Computed values

| compound | symmetry | theory | electronic permittivity by r2SCAN |
|---|---|---|---|
| MgSnP2 | I-42d | r2SCAN | 8.10 |